Relaxed structures from a DFT study of Rh(acac)(CO)2 adsorbed on Rh(211) precovered with 7.3 CO per nm²

They can include metastable forms and reference structures, such as a clean host or a free molecule. Learned potentials proposed many of the starting structures, and made any amorphous part.

A slab (C20H7O17Rh121), relaxed in rev-vdW-DF2 with the first 60 atoms held:
165
Lattice="13.4753 0 0 -2.6951 13.2031 0 0 0 27.5" pbc="T T F"
Rh 6.738 0 6
Rh -0.27 1.32 6
Rh 6.199 2.641 6
Rh -0.808 3.961 6
Rh 5.66 5.281 6
Rh -1.347 6.601 6
Rh 5.121 7.922 6
Rh -1.887 9.242 6
Rh 4.582 10.562 6
Rh -2.426 11.883 6
Rh 2.156 0.44 6.778
Rh 8.624 1.76 6.778
Rh 1.617 3.081 6.778
Rh 8.085 4.401 6.778
Rh 1.078 5.721 6.778
Rh 7.546 7.042 6.778
Rh 0.539 8.362 6.778
Rh 7.007 9.682 6.778
Rh 0 11.002 6.778
Rh 6.468 12.323 6.778
Rh 11.05 0.88 7.556
Rh 4.043 2.2 7.556
Rh 10.511 3.521 7.556
Rh 3.504 4.841 7.556
Rh 9.972 6.161 7.556
Rh 2.965 7.482 7.556
Rh 9.433 8.802 7.556
Rh 2.426 10.122 7.556
Rh 8.894 11.443 7.556
Rh 1.887 12.763 7.556
Rh 0 0 8.334
Rh 6.468 1.32 8.334
Rh -0.539 2.641 8.334
Rh 5.929 3.961 8.334
Rh -1.078 5.281 8.334
Rh 5.39 6.601 8.334
Rh -1.617 7.922 8.334
Rh 4.851 9.242 8.334
Rh -2.156 10.562 8.334
Rh 4.312 11.883 8.334
Rh 8.894 0.44 9.112
Rh 1.887 1.76 9.112
Rh 8.355 3.081 9.112
Rh 1.347 4.401 9.112
Rh 7.816 5.721 9.112
Rh 0.808 7.042 9.112
Rh 7.277 8.362 9.112
Rh 0.27 9.682 9.112
Rh 6.738 11.002 9.112
Rh -0.269 12.323 9.112
Rh 4.312 0.88 9.89
Rh 10.78 2.2 9.89
Rh 3.773 3.521 9.89
Rh 10.241 4.841 9.89
Rh 3.234 6.161 9.89
Rh 9.702 7.482 9.89
Rh 2.695 8.802 9.89
Rh 9.163 10.122 9.89
Rh 2.156 11.443 9.89
Rh 8.624 12.763 9.89
Rh 13.199 1.328 10.634
Rh 12.663 3.962 10.646
Rh 5.654 5.274 10.643
Rh 12.122 6.601 10.64
Rh 5.118 7.914 10.632
Rh 11.575 9.239 10.646
Rh 4.567 10.561 10.648
Rh 11.045 11.887 10.644
Rh 6.715 -0.001 10.663
Rh 6.187 2.641 10.654
Rh 2.131 0.442 11.442
Rh 8.602 1.759 11.417
Rh 1.607 3.075 11.426
Rh 8.062 4.383 11.443
Rh 1.065 5.718 11.419
Rh 7.532 7.033 11.43
Rh 0.521 8.361 11.412
Rh 6.994 9.676 11.405
Rh -0.016 11.007 11.415
Rh 6.442 12.317 11.398
Rh 11.045 0.904 12.188
Rh 4.01 2.197 12.22
Rh 10.52 3.528 12.187
Rh 3.505 4.843 12.195
Rh 9.945 6.163 12.177
Rh 2.949 7.481 12.177
Rh 9.437 8.825 12.223
Rh 2.424 10.121 12.201
Rh 8.903 11.42 12.206
Rh 1.889 12.762 12.22
Rh -0.533 2.66 12.957
Rh 5.905 3.96 12.97
Rh 12.366 5.27 12.966
Rh 5.39 6.612 12.974
Rh 4.851 9.21 12.964
Rh 11.306 10.575 12.981
Rh 10.763 13.19 12.966
Rh 6.441 1.324 13.087
Rh 11.821 7.921 13.054
Rh 4.252 11.838 13.127
Rh 8.895 0.412 13.735
Rh 6.71 10.982 13.738
Rh -0.33 12.303 13.724
Rh 1.3 4.423 13.77
Rh 0.769 7.025 13.836
Rh 7.234 8.368 13.751
Rh 0.216 9.692 13.754
Rh 1.802 1.786 13.919
Rh 8.384 3.056 13.851
Rh 7.706 5.689 13.855
Rh 8.532 12.737 14.39
Rh 10.234 4.899 14.515
Rh 3.318 6.206 14.537
Rh 9.665 7.444 14.513
Rh 2.752 8.823 14.532
Rh 4.272 0.888 14.575
Rh 10.933 2.224 14.618
Rh 3.823 3.546 14.569
Rh 2.036 11.425 14.616
Rh 9.182 10.189 14.66
C 7.501 1.455 14.862
C -0.634 8.162 14.855
C 5.206 11.547 14.896
C 0.63 5.575 15.264
Rh 13.198 0.817 15.587
C 7.041 5.469 15.57
C 8.316 8.565 15.583
C 9.557 3.392 15.702
C 3.978 7.726 15.713
C 1.43 1.973 15.8
O 7.275 1.268 16.01
C 4.585 2.343 15.993
C 10.25 6.219 16.041
O -1.004 8.158 15.987
O 4.951 11.554 16.049
C 3.602 4.911 16.062
C 2.397 10.046 16.08
O -1.718 12.438 16.127
C 1.664 12.761 16.094
C 12.097 2.463 16.165
O 0.312 5.47 16.386
O 8.901 12.908 16.47
O 4.704 7.893 16.614
O 6.678 5.334 16.652
O 7.824 8.391 16.655
C 10.058 10.79 16.682
C -2.069 11.334 16.657
O 9.17 3.287 16.811
H -0.106 10.505 16.836
C 8.916 11.641 16.843
O 1.742 2.332 16.872
O 4.976 2.414 17.087
O 12.239 3.051 17.166
O 3.54 4.958 17.226
O 10.417 6.279 17.193
O 2.358 9.959 17.246
H 9.989 9.86 17.252
O 1.49 12.769 17.25
C -1.009 10.638 17.444
H 6.841 11.72 17.389
C 7.78 11.278 17.741
H -1.331 9.672 17.841
H 7.67 10.197 17.865
H -0.725 11.313 18.269
H 8.006 11.727 18.725

A slab (C20H7O17Rh121), relaxed in rev-vdW-DF2 with the first 60 atoms held:
165
Lattice="13.4753 0 0 -2.6951 13.2031 0 0 0 27.5" pbc="T T F"
Rh 6.738 0 6
Rh -0.27 1.32 6
Rh 6.199 2.641 6
Rh -0.808 3.961 6
Rh 5.66 5.281 6
Rh -1.347 6.601 6
Rh 5.121 7.922 6
Rh -1.887 9.242 6
Rh 4.582 10.562 6
Rh -2.426 11.883 6
Rh 2.156 0.44 6.778
Rh 8.624 1.76 6.778
Rh 1.617 3.081 6.778
Rh 8.085 4.401 6.778
Rh 1.078 5.721 6.778
Rh 7.546 7.042 6.778
Rh 0.539 8.362 6.778
Rh 7.007 9.682 6.778
Rh 0 11.002 6.778
Rh 6.468 12.323 6.778
Rh 11.05 0.88 7.556
Rh 4.043 2.2 7.556
Rh 10.511 3.521 7.556
Rh 3.504 4.841 7.556
Rh 9.972 6.161 7.556
Rh 2.965 7.482 7.556
Rh 9.433 8.802 7.556
Rh 2.426 10.122 7.556
Rh 8.894 11.443 7.556
Rh 1.887 12.763 7.556
Rh 0 0 8.334
Rh 6.468 1.32 8.334
Rh -0.539 2.641 8.334
Rh 5.929 3.961 8.334
Rh -1.078 5.281 8.334
Rh 5.39 6.601 8.334
Rh -1.617 7.922 8.334
Rh 4.851 9.242 8.334
Rh -2.156 10.562 8.334
Rh 4.312 11.883 8.334
Rh 8.894 0.44 9.112
Rh 1.887 1.76 9.112
Rh 8.355 3.081 9.112
Rh 1.347 4.401 9.112
Rh 7.816 5.721 9.112
Rh 0.808 7.042 9.112
Rh 7.277 8.362 9.112
Rh 0.27 9.682 9.112
Rh 6.738 11.002 9.112
Rh -0.269 12.323 9.112
Rh 4.312 0.88 9.89
Rh 10.78 2.2 9.89
Rh 3.773 3.521 9.89
Rh 10.241 4.841 9.89
Rh 3.234 6.161 9.89
Rh 9.702 7.482 9.89
Rh 2.695 8.802 9.89
Rh 9.163 10.122 9.89
Rh 2.156 11.443 9.89
Rh 8.624 12.763 9.89
Rh 13.194 1.325 10.629
Rh 12.663 3.961 10.649
Rh 5.658 5.274 10.644
Rh 12.123 6.597 10.635
Rh 11.581 9.238 10.629
Rh 4.569 10.556 10.65
Rh 11.036 11.887 10.646
Rh 6.721 -0.001 10.657
Rh 6.19 2.64 10.656
Rh 5.116 7.915 10.653
Rh 2.129 0.442 11.437
Rh 8.608 1.758 11.427
Rh 1.603 3.075 11.415
Rh 8.069 4.382 11.444
Rh 1.071 5.718 11.415
Rh 7.528 7.037 11.434
Rh 0.524 8.358 11.393
Rh 6.998 9.673 11.425
Rh -0.016 11.017 11.416
Rh 6.434 12.311 11.414
Rh 11.034 0.892 12.196
Rh 4.012 2.203 12.219
Rh 10.531 3.524 12.192
Rh 3.511 4.846 12.197
Rh 9.956 6.153 12.168
Rh 2.966 7.482 12.197
Rh 9.449 8.82 12.207
Rh 2.428 10.124 12.19
Rh 8.881 11.416 12.213
Rh 1.873 12.778 12.213
Rh -0.533 2.642 12.95
Rh 5.917 3.957 12.976
Rh 5.387 6.59 12.978
Rh -1.619 7.947 12.968
Rh -2.146 10.548 12.979
Rh 4.252 11.868 12.951
Rh 10.752 13.183 12.963
Rh 6.443 1.32 13.087
Rh 12.373 5.285 13.073
Rh 4.821 9.211 13.074
Rh 1.346 4.394 13.74
Rh 0.231 9.677 13.676
Rh -0.341 12.319 13.737
Rh 8.854 0.385 13.836
Rh 8.398 3.046 13.819
Rh 7.728 5.687 13.846
Rh 0.767 7.077 13.757
Rh 7.285 8.356 13.806
Rh 1.804 1.784 13.918
Rh 6.67 10.989 13.863
Rh 8.579 12.717 14.411
Rh 10.212 4.879 14.531
Rh 9.751 7.44 14.485
Rh 4.269 0.9 14.567
Rh 3.836 3.557 14.576
Rh 3.243 6.174 14.552
Rh 2.62 8.837 14.558
Rh 9.26 10.172 14.643
Rh 2.112 11.442 14.566
Rh 10.953 2.205 14.65
C -0.038 5.484 14.832
C 7.456 1.519 14.889
C 5.795 9.362 14.88
C 6.051 12.22 15.322
Rh 13.256 0.76 15.609
C 7.136 5.535 15.595
C 8.537 8.535 15.663
C 1.405 1.995 15.797
C 9.665 3.399 15.774
H -0.138 10.108 15.842
O -1.623 12.255 15.87
O 7.136 1.497 16.028
C 4.467 2.294 16.044
O -0.244 5.417 16
C 10.373 6.282 16.013
C 2.458 7.404 15.97
O 5.472 9.187 16.008
C 1.514 12.711 16.024
C 3.78 4.971 16.065
C 2.728 10.229 16.052
C 12.106 2.35 16.221
C -2.001 11.104 16.294
O 5.718 12.163 16.445
C -0.941 10.096 16.609
C 10.125 10.733 16.65
O 9.002 12.865 16.58
O 6.833 5.448 16.7
H -1.343 9.081 16.713
O 1.698 2.437 16.845
O 8.117 8.397 16.767
O 9.231 3.278 16.861
C 9.096 11.654 17.039
O 2.04 7.328 17.06
O 1.181 12.647 17.145
O 4.735 2.321 17.175
O 3.935 5.032 17.218
O 10.62 6.361 17.151
H 10.09 9.802 17.22
O 2.972 10.261 17.192
O 12.217 2.882 17.258
H -0.444 10.396 17.548
H 7.529 10.396 17.791
C 8.119 11.273 18.1
H 7.448 12.108 18.322
H 8.67 10.976 19.007

A slab (C20H7O17Rh121), relaxed in rev-vdW-DF2 with the first 60 atoms held:
165
Lattice="13.4753 0 0 -2.6951 13.2031 0 0 0 27.5" pbc="T T F"
Rh 6.738 0 6
Rh -0.27 1.32 6
Rh 6.199 2.641 6
Rh -0.808 3.961 6
Rh 5.66 5.281 6
Rh -1.347 6.601 6
Rh 5.121 7.922 6
Rh -1.887 9.242 6
Rh 4.582 10.562 6
Rh -2.426 11.883 6
Rh 2.156 0.44 6.778
Rh 8.624 1.76 6.778
Rh 1.617 3.081 6.778
Rh 8.085 4.401 6.778
Rh 1.078 5.721 6.778
Rh 7.546 7.042 6.778
Rh 0.539 8.362 6.778
Rh 7.007 9.682 6.778
Rh 0 11.002 6.778
Rh 6.468 12.323 6.778
Rh 11.05 0.88 7.556
Rh 4.043 2.2 7.556
Rh 10.511 3.521 7.556
Rh 3.504 4.841 7.556
Rh 9.972 6.161 7.556
Rh 2.965 7.482 7.556
Rh 9.433 8.802 7.556
Rh 2.426 10.122 7.556
Rh 8.894 11.443 7.556
Rh 1.887 12.763 7.556
Rh 0 0 8.334
Rh 6.468 1.32 8.334
Rh -0.539 2.641 8.334
Rh 5.929 3.961 8.334
Rh -1.078 5.281 8.334
Rh 5.39 6.601 8.334
Rh -1.617 7.922 8.334
Rh 4.851 9.242 8.334
Rh -2.156 10.562 8.334
Rh 4.312 11.883 8.334
Rh 8.894 0.44 9.112
Rh 1.887 1.76 9.112
Rh 8.355 3.081 9.112
Rh 1.347 4.401 9.112
Rh 7.816 5.721 9.112
Rh 0.808 7.042 9.112
Rh 7.277 8.362 9.112
Rh 0.27 9.682 9.112
Rh 6.738 11.002 9.112
Rh -0.269 12.323 9.112
Rh 4.312 0.88 9.89
Rh 10.78 2.2 9.89
Rh 3.773 3.521 9.89
Rh 10.241 4.841 9.89
Rh 3.234 6.161 9.89
Rh 9.702 7.482 9.89
Rh 2.695 8.802 9.89
Rh 9.163 10.122 9.89
Rh 2.156 11.443 9.89
Rh 8.624 12.763 9.89
Rh 13.2 1.326 10.641
Rh 6.194 2.644 10.635
Rh 5.647 5.281 10.641
Rh 12.123 6.604 10.644
Rh 11.583 9.237 10.645
Rh 11.043 11.888 10.642
Rh 12.65 3.958 10.655
Rh 5.11 7.921 10.65
Rh 4.571 10.559 10.657
Rh 4.021 13.196 10.651
Rh 2.133 0.451 11.445
Rh 8.614 1.75 11.408
Rh 1.603 3.083 11.423
Rh 8.069 4.406 11.436
Rh 1.06 5.719 11.42
Rh 7.517 7.041 11.416
Rh 0.521 8.365 11.417
Rh 6.986 9.676 11.425
Rh -0.022 11.003 11.411
Rh 6.446 12.318 11.407
Rh 11.055 0.857 12.228
Rh 4.023 2.201 12.187
Rh 10.518 3.518 12.183
Rh 3.495 4.848 12.196
Rh 9.952 6.166 12.178
Rh 2.95 7.492 12.204
Rh 9.438 8.819 12.223
Rh 2.441 10.128 12.215
Rh 8.905 11.426 12.175
Rh 1.872 12.757 12.2
Rh 6.46 1.344 12.963
Rh -0.528 2.651 12.985
Rh 5.926 3.953 12.958
Rh 12.36 5.263 12.968
Rh 5.367 6.593 12.972
Rh 11.31 10.574 12.984
Rh 10.773 13.193 12.985
Rh 11.82 7.917 13.077
Rh 4.819 9.236 13.088
Rh 4.245 11.892 13.118
Rh 8.866 0.426 13.746
Rh -0.333 12.3 13.709
Rh 8.312 3.051 13.752
Rh 1.305 4.431 13.786
Rh 0.76 7.018 13.823
Rh 7.248 8.348 13.77
Rh 0.218 9.695 13.754
Rh 6.754 11.023 13.767
Rh 1.857 1.792 13.876
Rh 7.693 5.711 13.853
Rh 4.336 0.889 14.515
Rh 10.786 2.235 14.543
Rh 3.9 3.536 14.541
Rh 10.182 4.866 14.498
Rh 9.67 7.427 14.546
Rh 8.585 12.709 14.518
Rh 3.31 6.18 14.586
Rh 2.687 8.804 14.58
Rh 9.203 10.118 14.561
Rh 2.025 11.431 14.617
C -0.617 8.159 14.876
C 5.906 9.483 14.852
C 4.943 12.576 14.896
C 0.88 5.662 15.332
Rh 13.101 1.15 15.479
C 9.306 3.276 15.583
C 7.059 5.752 15.594
C 1.639 2.055 15.742
C 5.079 2.345 15.707
C 12.147 2.894 15.836
C 8.942 8.625 15.921
C 10.296 6.141 16.032
C 3.439 7.598 16.036
O -0.935 8.182 16.02
O 5.684 9.495 16.021
O 4.651 12.472 16.035
C 3.787 4.84 16.064
C 2.045 10.027 16.064
O -1.998 12.642 16.1
C 1.566 12.796 16.058
C 9.358 11.588 16.438
O 0.681 5.611 16.486
O 5.811 2.445 16.611
C 10.811 11.664 16.561
O 8.898 3.161 16.688
O 12.297 3.662 16.706
O 6.721 5.792 16.692
O 1.863 2.297 16.861
H 8.906 10.715 16.915
C 8.604 12.775 16.894
O 8.541 8.592 17.03
O 11.893 0.701 17.094
H -0.882 10.592 17.094
O 3.836 4.804 17.228
O 10.525 6.165 17.174
O 3.743 7.679 17.156
O 1.735 9.91 17.186
O 1.307 12.845 17.197
H 6.783 11.665 17.261
H 9.34 0.249 17.44
H 11.068 9.691 17.42
C -1.931 10.676 17.402
C 7.293 12.579 17.589
H -1.939 11.079 18.433
H 7.497 12.498 18.671

A slab (C20H7O17Rh121), relaxed in rev-vdW-DF2 with the first 60 atoms held:
165
Lattice="13.4753 0 0 -2.6951 13.2031 0 0 0 27.5" pbc="T T F"
Rh 6.738 0 6
Rh -0.27 1.32 6
Rh 6.199 2.641 6
Rh -0.808 3.961 6
Rh 5.66 5.281 6
Rh -1.347 6.601 6
Rh 5.121 7.922 6
Rh -1.887 9.242 6
Rh 4.582 10.562 6
Rh -2.426 11.883 6
Rh 2.156 0.44 6.778
Rh 8.624 1.76 6.778
Rh 1.617 3.081 6.778
Rh 8.085 4.401 6.778
Rh 1.078 5.721 6.778
Rh 7.546 7.042 6.778
Rh 0.539 8.362 6.778
Rh 7.007 9.682 6.778
Rh 0 11.002 6.778
Rh 6.468 12.323 6.778
Rh 11.05 0.88 7.556
Rh 4.043 2.2 7.556
Rh 10.511 3.521 7.556
Rh 3.504 4.841 7.556
Rh 9.972 6.161 7.556
Rh 2.965 7.482 7.556
Rh 9.433 8.802 7.556
Rh 2.426 10.122 7.556
Rh 8.894 11.443 7.556
Rh 1.887 12.763 7.556
Rh 0 0 8.334
Rh 6.468 1.32 8.334
Rh -0.539 2.641 8.334
Rh 5.929 3.961 8.334
Rh -1.078 5.281 8.334
Rh 5.39 6.601 8.334
Rh -1.617 7.922 8.334
Rh 4.851 9.242 8.334
Rh -2.156 10.562 8.334
Rh 4.312 11.883 8.334
Rh 8.894 0.44 9.112
Rh 1.887 1.76 9.112
Rh 8.355 3.081 9.112
Rh 1.347 4.401 9.112
Rh 7.816 5.721 9.112
Rh 0.808 7.042 9.112
Rh 7.277 8.362 9.112
Rh 0.27 9.682 9.112
Rh 6.738 11.002 9.112
Rh -0.269 12.323 9.112
Rh 4.312 0.88 9.89
Rh 10.78 2.2 9.89
Rh 3.773 3.521 9.89
Rh 10.241 4.841 9.89
Rh 3.234 6.161 9.89
Rh 9.702 7.482 9.89
Rh 2.695 8.802 9.89
Rh 9.163 10.122 9.89
Rh 2.156 11.443 9.89
Rh 8.624 12.763 9.89
Rh 6.207 2.639 10.628
Rh 12.656 3.954 10.64
Rh 5.644 5.28 10.647
Rh 12.1 6.603 10.645
Rh 5.11 7.914 10.649
Rh 11.582 9.248 10.639
Rh 4.57 10.557 10.65
Rh 11.035 11.875 10.648
Rh 13.188 1.315 10.659
Rh 4.024 13.194 10.667
Rh 2.144 0.428 11.394
Rh 8.612 1.751 11.419
Rh 1.602 3.076 11.395
Rh 8.067 4.401 11.412
Rh 1.064 5.72 11.39
Rh 7.516 7.041 11.434
Rh 0.527 8.377 11.414
Rh 6.987 9.673 11.42
Rh -0.026 10.99 11.442
Rh 6.421 12.314 11.423
Rh 11.037 0.871 12.214
Rh 4.081 2.199 12.169
Rh 10.535 3.495 12.214
Rh 3.497 4.841 12.187
Rh 9.967 6.153 12.199
Rh 2.962 7.475 12.21
Rh 9.447 8.813 12.187
Rh 2.432 10.102 12.218
Rh 8.891 11.451 12.176
Rh 1.882 12.774 12.192
Rh 11.845 7.914 12.95
Rh 5.91 3.957 12.955
Rh -1.059 5.27 12.953
Rh 13.442 0.03 13.09
Rh 6.442 1.333 13.08
Rh 12.921 2.647 13.12
Rh 5.397 6.544 13.117
Rh 4.842 9.206 13.054
Rh -2.132 10.599 13.098
Rh 4.297 11.872 13.12
Rh 1.889 1.786 13.706
Rh 1.329 4.413 13.692
Rh 0.764 7.034 13.686
Rh -0.285 12.349 13.698
Rh 8.864 0.435 13.758
Rh 8.329 3.113 13.817
Rh 7.82 5.69 13.762
Rh 6.703 10.976 13.763
Rh 7.287 8.316 13.861
Rh 0.222 9.658 13.876
Rh 3.732 3.487 14.44
Rh 10.723 2.175 14.516
Rh 3.164 6.13 14.537
Rh 2.652 8.747 14.472
Rh 9.168 10.154 14.457
Rh 2.091 11.46 14.519
Rh 8.481 12.72 14.543
Rh 4.234 0.917 14.613
Rh 10.259 4.814 14.562
Rh 9.734 7.53 14.592
C 0.201 1.353 14.704
C 7.448 1.611 14.883
C 5.841 9.368 14.865
C 10.858 10.972 15.047
C 5.086 6.084 15.066
C 3.967 11.769 15.127
Rh -1.304 6.587 15.327
C 8.457 4.386 15.471
C 8.117 7.907 15.696
C 0.105 9.661 15.73
O 0.021 1.294 15.881
O 7.167 1.473 16.026
C 4.214 2.375 16.027
O 5.484 9.347 15.997
O -2.129 11.412 16.025
C 1.401 12.735 16.014
H 0.353 4.025 16.101
O 5.723 5.963 16.052
C 10.871 7.84 16.212
O 4.52 11.888 16.151
C 8.042 12.05 16.229
C 11.218 5.081 16.291
C 10.612 1.889 16.355
O 2.759 8.627 16.532
O 8.04 4.387 16.571
O 0.447 6.701 16.561
C 1.367 5.84 16.681
C 2.772 6.23 16.724
O 7.792 7.906 16.82
C 1.019 4.395 16.901
O 0.055 9.674 16.879
H 1.9 3.747 16.97
C 3.133 7.595 17.144
O 1.142 12.525 17.134
O 4.329 2.539 17.182
H 3.399 5.468 17.2
O 10.863 8.414 17.232
O 7.758 11.675 17.282
O 11.263 4.685 17.394
O 10.51 1.752 17.493
H 0.438 4.323 17.836
H 4.996 7.361 18.105
C 3.996 7.763 18.348
H 4.092 8.823 18.609
H 3.609 7.176 19.194

A slab (C20H7O17Rh121, net moment 0.2 μB), relaxed in rev-vdW-DF2 with the first 60 atoms held:
165
Lattice="13.4753 0 0 -2.6951 13.2031 0 0 0 27.5" pbc="T T F"
Rh 6.738 0 6
Rh -0.27 1.32 6
Rh 6.199 2.641 6
Rh -0.808 3.961 6
Rh 5.66 5.281 6
Rh -1.347 6.601 6
Rh 5.121 7.922 6
Rh -1.887 9.242 6
Rh 4.582 10.562 6
Rh -2.426 11.883 6
Rh 2.156 0.44 6.778
Rh 8.624 1.76 6.778
Rh 1.617 3.081 6.778
Rh 8.085 4.401 6.778
Rh 1.078 5.721 6.778
Rh 7.546 7.042 6.778
Rh 0.539 8.362 6.778
Rh 7.007 9.682 6.778
Rh 0 11.002 6.778
Rh 6.468 12.323 6.778
Rh 11.05 0.88 7.556
Rh 4.043 2.2 7.556
Rh 10.511 3.521 7.556
Rh 3.504 4.841 7.556
Rh 9.972 6.161 7.556
Rh 2.965 7.482 7.556
Rh 9.433 8.802 7.556
Rh 2.426 10.122 7.556
Rh 8.894 11.443 7.556
Rh 1.887 12.763 7.556
Rh 0 0 8.334
Rh 6.468 1.32 8.334
Rh -0.539 2.641 8.334
Rh 5.929 3.961 8.334
Rh -1.078 5.281 8.334
Rh 5.39 6.601 8.334
Rh -1.617 7.922 8.334
Rh 4.851 9.242 8.334
Rh -2.156 10.562 8.334
Rh 4.312 11.883 8.334
Rh 8.894 0.44 9.112
Rh 1.887 1.76 9.112
Rh 8.355 3.081 9.112
Rh 1.347 4.401 9.112
Rh 7.816 5.721 9.112
Rh 0.808 7.042 9.112
Rh 7.277 8.362 9.112
Rh 0.27 9.682 9.112
Rh 6.738 11.002 9.112
Rh -0.269 12.323 9.112
Rh 4.312 0.88 9.89
Rh 10.78 2.2 9.89
Rh 3.773 3.521 9.89
Rh 10.241 4.841 9.89
Rh 3.234 6.161 9.89
Rh 9.702 7.482 9.89
Rh 2.695 8.802 9.89
Rh 9.163 10.122 9.89
Rh 2.156 11.443 9.89
Rh 8.624 12.763 9.89
Rh 6.721 -0.001 10.647
Rh 13.193 1.315 10.649
Rh 6.184 2.638 10.648
Rh 12.655 3.958 10.634
Rh 5.636 5.277 10.639
Rh 5.106 7.919 10.638
Rh 4.567 10.561 10.633
Rh 12.108 6.599 10.652
Rh 11.57 9.238 10.656
Rh 11.03 11.881 10.658
Rh 2.135 0.434 11.421
Rh 8.603 1.756 11.421
Rh 1.591 3.071 11.411
Rh 8.062 4.395 11.405
Rh 1.054 5.719 11.406
Rh 7.524 7.033 11.408
Rh 0.519 8.358 11.421
Rh 6.985 9.682 11.414
Rh -0.03 10.993 11.405
Rh 6.444 12.321 11.408
Rh 11.053 0.881 12.204
Rh 4.046 2.194 12.206
Rh 10.518 3.52 12.18
Rh 3.5 4.84 12.178
Rh 9.976 6.166 12.207
Rh 2.968 7.486 12.204
Rh 9.433 8.797 12.201
Rh 2.427 10.126 12.181
Rh 8.896 11.448 12.204
Rh 1.887 12.774 12.206
Rh -0.541 2.66 12.983
Rh 5.921 3.981 12.978
Rh -1.071 5.261 12.978
Rh 5.386 6.61 12.994
Rh 4.86 9.238 12.992
Rh 11.305 10.558 12.977
Rh 4.305 11.865 12.971
Rh 6.433 1.329 13.103
Rh 11.82 7.913 13.098
Rh 10.733 13.19 13.091
Rh 1.335 4.406 13.698
Rh 7.765 5.711 13.698
Rh 7.229 8.338 13.689
Rh 6.674 10.999 13.706
Rh 8.851 0.418 13.759
Rh 1.836 1.775 13.774
Rh 8.341 3.118 13.754
Rh 0.796 7.004 13.764
Rh 0.262 9.704 13.764
Rh -0.293 12.283 13.758
Rh 10.836 2.22 14.547
Rh 3.765 3.539 14.53
Rh 10.252 4.842 14.531
Rh 2.756 8.823 14.541
Rh 9.089 10.084 14.546
Rh 4.271 0.863 14.582
Rh 3.263 6.155 14.559
Rh 9.604 7.471 14.599
Rh 2.202 11.45 14.557
Rh 8.522 12.766 14.574
C -0.566 8.114 14.849
C 1.005 0.192 14.854
C 7.51 1.563 14.861
C 11.477 3.739 15.71
C 3.45 10.318 15.709
C 4.384 4.987 15.803
C 8.137 11.274 15.893
O 0.764 0.113 16.016
O 7.272 1.541 16.024
C 3.715 2.185 16.028
C 3.084 7.514 16.05
O -0.838 8.07 16.007
C 11.171 0.919 16.077
C 9.773 6.07 16.061
C 9.654 8.896 16.062
C 2.159 12.821 16.061
O 12.228 3.908 16.592
O 4.212 10.471 16.582
O 5.071 5.101 16.74
O 7.623 11.151 16.94
O 11.249 0.961 17.24
O 3.43 2.173 17.16
O 9.618 5.971 17.216
O 3.118 7.538 17.217
O 9.867 8.97 17.207
H 0.661 10.358 17.214
O 2.362 12.839 17.21
O 1.569 4.841 17.836
C 0.729 10.399 18.316
C 0.732 5.431 18.358
H 1.78 10.221 18.582
H 0.422 11.398 18.645
O 0.327 8.127 18.73
C -0.143 9.314 18.877
Rh -0.641 6.404 19.147
C 11.94 4.817 19.535
C -1.369 9.643 19.469
H -1.629 10.699 19.523
O 11.37 3.851 19.78
O 11.307 7.447 19.966
C 11.176 8.726 19.979
H 9.054 8.863 19.957
C 9.89 9.213 20.581
H 9.852 10.305 20.65
H 9.759 8.772 21.579
